Simulation summary

RPBE on rescaled PBEsol geometries gives the step (edge ∥ [011]) on the (100) surface (Al termination) of NiAl (space group Pm-3m) (unreconstructed, one layer high, from the vicinal (6 -1 1) surface with terraces 12.2 Å wide, third lowest-energy edge termination in PBEsol at midway chemical potentials, whose least coordinated atom is Al with 4 neighbours, with 1 more Al atom per period than the crystal and its terraces would have) (remark: the same calculation in r2SCAN+rVV10 missed its lab check) an E_step per period (μ halfway between the pure-element limits) of 1150 meV, an E_step per unit length (μ midway between the pure-element limits) of 278.9 meV/Å, a step formation energy per period in the Ni-rich limit (μ_Ni of pure Ni) of 1794 meV and a step formation energy per period in the Al-rich limit (μ_Al of pure Al) of 506 meV.
RPBE on rescaled PBEsol geometries gives the step along [1-10] on the (110) surface of Cu (space group Fm-3m) (unreconstructed, one layer high, from the vicinal (7 7 -1) surface with terraces 12.5 Å wide) (remark: the same calculation in r2SCAN+rVV10 missed its lab check; not converged with the slab's thickness or the k-mesh) a step energy per repeat unit along the edge of -2 meV and a step energy per unit length of -0.8 meV/Å.
DFT (PBEsol) predicts that the step along [010] on the (100) surface of TiN (space group Fm-3m) (unreconstructed, one layer high, from the vicinal (301) surface with terraces 6.3 Å wide) (remark: the same calculation in r2SCAN+rVV10 missed its lab check) has a step energy per repeat unit along the edge of 1076 meV and a step energy per unit length of 255.5 meV/Å.
DFT (PBEsol) predicts that the close-packed A-step edge (square microfacet) on the (111) face of NiSi2 (fluorite structure, unreconstructed, terraces terminated by a complete Si-Ni-Si trilayer, single-layer step, from vicinal (335) with terrace width 12.1 Å, third most stable edge termination in PBEsol at mid-range chemical potentials, lowest-coordinated atom 4-fold Ni, Si deficit of 1 per period relative to bulk plus terraces) (remark: the same calculation in r2SCAN+rVV10 missed its lab check) has an E_step per period (μ halfway between the pure-element limits) of 1048 meV, an E_step per unit length (μ midway between the pure-element limits) of 274.8 meV/Å, a step formation energy per period in the Ni-rich limit (μ_Ni of pure Ni) of 710 meV and a step formation energy per period in the Si-rich limit (μ_Si of pure Si) of 1386 meV.
RPBE on rescaled PBEsol geometries predicts that the loosely packed step along the [11-2] direction on the (111) facet of CoSi2 (fluorite structure, unreconstructed, terraces terminated by a complete Si-Co-Si trilayer, single-layer step, from vicinal (153) with terrace width 5.6 Å, third most stable edge termination in PBEsol at mid-range chemical potentials, lowest-coordinated atom 4-fold Co, Si deficit of 1 per period relative to bulk plus terraces) (remark: the same calculation in r2SCAN+rVV10 missed its lab check) has an E_step per period (μ halfway between the pure-element limits) of 1737 meV, an E_step per unit length (μ midway between the pure-element limits) of 263.4 meV/Å, a step formation energy per period in the Co-rich limit (μ_Co of pure Co) of 1419 meV and a step formation energy per period in the Si-rich limit (μ_Si of pure Si) of 2055 meV.
DFT (PBEsol) gives the step (edge ∥ [010]) on the (100) surface (Al termination) of RuAl (space group Pm-3m) (single-height step on vicinal (301) with 8.9 Å wide terraces, no reconstruction, PBEsol lowest-energy edge at midpoint chemical potentials, minimum coordination number 6 at Al, 0.5 extra Al atoms per repeat unit with respect to the bulk and terraces) (remark: the same calculation in r2SCAN+rVV10 missed its lab check) an E_step per period (μ halfway between the pure-element limits) of 962 meV, an E_step per unit length (μ midway between the pure-element limits) of 323.2 meV/Å, a step formation energy per period in the Ru-rich limit (μ_Ru of pure Ru) of 1270 meV and a step formation energy per period in the Al-rich limit (μ_Al of pure Al) of 655 meV.
r²SCAN+rVV10 on rescaled PBEsol geometries gives the step along [001] on the (110) surface of MoSi2 (C11b structure, unreconstructed, one layer high, from the vicinal (210) surface with terraces 6.8 Å wide) (remark: this method missed its lab check) a step energy per repeat unit along the edge of 1337 meV and a step energy per unit length of 171.1 meV/Å.
RPBE on rescaled PBEsol geometries gives the step running along the [-12-10] direction on the (10-10) facet of Ru (space group P63/mmc) (vicinal surface: (30-31), unreconstructed, step height: one layer, terrace width: 12.7 Å, terrace termination: short d12, edge termination: lowest PBEsol energy, min. CN: 8 (Ru)) (remark: the same calculation in r2SCAN+rVV10 missed its lab check) a step energy per repeat unit along the edge of 219 meV and a step energy per unit length of 80.2 meV/Å.
RPBE on rescaled PBEsol geometries gives the step running along the [011] direction on the (100) facet of Rh (space group Fm-3m) (obtained from the unreconstructed stepped (7 -1 1) surface with single-layer steps and 9.3 Å terraces) (remark: the same calculation in r2SCAN+rVV10 missed its lab check) a step energy per repeat unit along the edge of 161 meV and a step energy per unit length of 59.3 meV/Å.
RPBE on rescaled PBEsol geometries gives the loosely packed step along the [11-2] direction on the (111) facet of Al (space group Fm-3m) (obtained from the unreconstructed stepped (243) surface with single-layer steps and 8.5 Å terraces) (remark: the same calculation in r2SCAN+rVV10 missed its lab check) a step energy per repeat unit along the edge of 414 meV and a step energy per unit length of 83.3 meV/Å.